the gas-phase protolysis SiCl3CH3 + HCl → SiCl4 + CH4 by ωB97X-D3(BJ) => newly formed Si–Cl bond distance in product 1 2.02 Å, MBO(Si–Cl) for the new bond in the first product 1.25, Hirshfeld charge q(Si) in the first product 0.34 e, length of the newly formed H–C bond in the second product 1.10 Å, Mayer bond order of the second product's new hydrogen–carbon bond 1.00
α-cristobalite SiO2(101) with 4.9 single silanols per nm², band of the B-O stretch of O bonded to B and Si (mixed with the symmetric B-O stretch of OH bonded to B; one mode per cell) at the reacting site before the step B-O-H* + Hf(NMe2)4 → B-O-Hf(NMe2)3* + HNMe2 (earlier: BCl3 binds at O-H and loses Cl as HCl, then H2O replaces the grafted group's Cl with OH, releasing HCl (twice)), 1.6 nm² cell by r²SCAN+rVV10 (remark: not checked against measurements) => surface-normal component of the infrared intensity per cell 230 km/mol
Ni2Al3 (No. 164), N at a vacancy of Ni near Ni on Al's site, replacing one 1a Al atom by RPBE + defect scattering theory (remark: not checked against measurements) => Tr(Δρ_0)/(3c) (c → 0) 36.9 μΩ cm per at.%
purple plague (No. 225), vacancy-mediated palladium diffusion, Al-site substitutional–vacancy pair, vacancy also on the Al site by optB86b-vdW on r²SCAN geometries (remark: not checked against measurements; activation energies built on it missed their lab check) => migration energy for three-dimensional diffusion 1.15 eV, E_saddle,max (solute hops) − E_min (solute–vacancy pair) 1.15 eV
amorphous oxide of In and Zn in the atomic ratio 1:5, H atom (neighbours Zn at 1.71 Å (which has 3 O), Zn at 1.74 Å (3 O), Zn at 1.75 Å (3 O); nearest O at 2.47 and 2.60 Å) at interstitial H (charge -1; as H on metal; nearest metals Zn at 1.7 Å, Zn at 1.7 Å, Zn at 1.7 Å, Zn at 3.3 Å and Zn at 3.4 Å) by HSE06 on r²SCAN geometries (remark: such values missed their lab check, which had only other elements; a learned potential made the glass; usually not the lowest form at this charge) => ²H quadrupole coupling C_Q (eQV_zz/h) -0.056 MHz, quadrupole asymmetry parameter η 0.81
solid Sn3(Me)6S3, molecular solid, space group P43212, 4 formula units in the primitive cell by PBE0-D4//rev-vdW-DF2 (remark: the same calculation in rev-vdW-DF2 missed its lab check on differences between like compounds; melting and decomposition are ignored; this method overstates metal-organics' vapor pressures, on average over tenfold) => log10(p_vap/Pa) at 25 °C -2.8, log10(p_vap/Pa) at 75 °C 0.1, log10(p_vap/Pa) at 125 °C 2.3, log10(p_vap/Pa) at 175 °C 3.9, equilibrium sublimation temperature at p = 1 Torr 394 K
clean m-HfO2(001), surface Hf atom (bonded to 5 O, and to Cl of the adsorbate; 0.9 Å below the adsorbate-free surface's top heavy atom) beside intact adsorbed TaCl5, θ = 0.95 nm⁻² by PBEsol ΔSCF on r²SCAN+rVV10 geometries (remark: its lab check passed, but had no case like this; the surface is metastable, as it has a lower form; at best metastable, as a reacted form is lower; less sure for a transition metal in a compound) => Hf 4f7/2 relative binding energy (substrate line set to zero) -0.09 eV
clean monoclinic ZrO2(001), ordered monolayer of the sulfonic acid C12H26O3S (R-SO3H → RSO3* + H*, R = dodecyl, H* on a surface anion), molecular coverage 2.48 nm⁻², 2 per periodic cell by optB88-vdW on rev-vdW-DF2 geometries (remark: this kind of calculation missed its lab check; such changes were mostly too negative; the surface may rebuild to a lower form; includes a rearrangement of the surface) => WF shift vs. uncoated substrate (flat-band vacuum-level step) -1.04 eV
O interstitial near the o-Hf0.5Zr0.5O2(100)/a-Al2O3 interface, site in a-Al2O3 at 4.1 Å from interface no. 1, coordinated by 3 Al in the 0 state and by 3 Al in the -2 state by TASK (remark: one site in one model; the defect moves or rebonds away from this site; the same calculation in HSE06 missed its lab check) => trap level E_t(0/-2) referenced to E_V of orthorhombic Hf0.5Zr0.5O2 1.47 eV
the reaction AlCl* → Al* + Cl* on Rh(100) by rev-vdW-DF2 => d(Al–Cl) at the transition state for the bond being cleaved 2.67 Å, abs(ν_imag) at the TS, rigid slab 120 1/cm, q_Bader(ads) at the TS 0.92 e, zero-point energy contribution to the forward activation barrier -0.01 eV
bilayer of BiTeI (Te-Bi-I from the bottom) in AbC AbC stacking, stacking notation starts at the bottom, capitals mark anions by HSE06-D3(BJ) on r²SCAN+rVV10 geometries (remark: not checked against measurements) => electrostatic potential step Δφ across the slab (vacuum above minus below) -920.5 mV
gaseous MoCl4(thf)2, name: tetrachlorobis(tetrahydrofuran)molybdenum by binary-encounter-Bethe (BEB) theory on Hartree-Fock orbitals with an ωB97M-V threshold (remark: not checked against measurements; its ionization threshold is unsure) => total electron-impact ionization cross section at 8 eV 0.0204 Å², total electron-impact ionization cross section at 10 eV 0.228 Å², total electron-impact ionization cross section at 12 eV 1.12 Å², total electron-impact ionization cross section at 15 eV 4.95 Å², total electron-impact ionization cross section at 20 eV 13.2 Å², total electron-impact ionization cross section at 30 eV 25.7 Å²
luzonite Ga3AlAs4 (No. 215), antimony substituting for aluminum, ordered alloy by DD-RSH-CAM => double donor level (2+/+) above E_v 0.97 eV, double donor level (2+/+) below E_c 0.92 eV, donor level (+/0) above E_v 1.35 eV, donor level (+/0) below E_c 0.54 eV
gaseous LaMeCl2, name: dichloro(methyl)lanthanum by G0W0@ωB97X-D3(BJ)//ωB97X-D3(BJ) (remark: not checked against measurements) => vertical ionization energy from occupied level 7 (counted from the HOMO, degenerate levels as one) 21.1 eV, vertical ionization energy from occupied level 8 (counted from the HOMO, degenerate levels as one) 22.9 eV, vertical ionization energy from occupied level 9 (counted from the HOMO, degenerate levels as one) 23.3 eV, vertical ionization energy from occupied level 10 (counted from the HOMO, degenerate levels as one) 26.7 eV, vertical ionization energy from occupied level 11 (counted from the HOMO, degenerate levels as one) 27.0 eV
hafnon (hafnium silicate), boron-fluorine pair (B_Si–F_O), charge +1, spin 1/2, about Cs symmetry, nucleus: F with 2 Hf at 2.10 to 2.23 Å, 1 B at 2.23 Å and 1 O at 2.39 Å, part of the defect, 2.42 Å from the atom with the most spin by HSE06 (remark: in a test radical the isotropic part was over 25% off the all-electron value) => smallest-magnitude ¹⁹F HFC tensor principal component -16.0 MHz, principal fluorine-19 hyperfine coupling of intermediate magnitude -16.0 MHz, principal value of A(¹⁹F) with the largest magnitude -22.0 MHz, core-polarization contribution to the isotropic ¹⁹F hyperfine constant 0.08 MHz
amorphous Si3N4 with 4.3 NH2 and 4.3 NH per nm², reaction NH2* + H2S → SH* + NH3 (surface group's replacement), 1.16 nm² surface cell by transition-state theory on HSE06-D3(BJ)//r²SCAN+rVV10 (remark: not checked against measurements; a higher saddle may lie on the way; its edge-sharing tetrahedra may be unusually reactive; one patch of a glass that a learned potential made) => log10 of the rate constant (s⁻¹) for reaction from the adsorbed state at 300 °C 2.5, log10 of the rate constant (s⁻¹) for reaction from the adsorbed state at 400 °C 3.8